At the HSE06@PBE level, the (001) surface of rutile HfO2 [P42/mnm] (6.4 Å film) shows a VBM depth below vacuum of 7.71 eV. At the r2SCAN+D3(BJ) level, the (11-20) surface of AlBAsSb [R3m] (7.8 Å film) shows a VBM depth below vacuum of 4.87 eV. At the LAK level, the (010) surface of AgPS3 [C2/m] (film 10.1 angstroms in thickness) shows a VBM depth below vacuum of 5.59 eV. According to r2SCAN+rVV10, the (11-20) surface of bismuth gallium oxide BiGaO3 [R3c] (film 8.3 angstroms in thickness) has a VBM depth below vacuum of 6.68 eV. At the DFT-LDA level, the (11-20) surface of In3P2As [P3m1] (film 6.4 angstroms in thickness) shows a VBM depth below vacuum of 5.28 eV. According to revPBE+D3, a nanosheet of Sn2S3Se [Pmn21] (thickness of 2 layers) (remark: doubtful) has a VBM depth below vacuum of 6.05 eV. At the rSCAN level, the (110) surface of c-BN (film 12.7 angstroms in thickness) shows a VBM depth below vacuum of 6.98 eV. According to DFT (PBE), a nanosheet of B6P5N has a VBM depth below vacuum of 5.15 eV. At the DFT (PBE) level, the (110) surface of indium aluminum nitride InAlN2 [I-42d] (film 5.0 angstroms in thickness) shows a VBM depth below vacuum of 4.99 eV. At the DFT (r2SCAN) level, the (001) surface of Al2Si2O7 [C2/c] (film 8.8 angstroms in thickness) shows a VBM depth below vacuum of 6.98 eV. At the DFT (PBEsol) level, the (11-20) surface of Sc2CO [P-6m2] (film 3.8 angstroms in thickness) shows a VBM depth below vacuum of 2.85 eV. In the lab, CsCl (Pm-3m) shows an ionisation energy of 7.71 eV (photoelectric threshold). At the DFT (PBE) level, the (001) surface of rock-salt CsCl [Fm-3m] (10.6 Å film) shows a VBM depth below vacuum of 5.77 eV.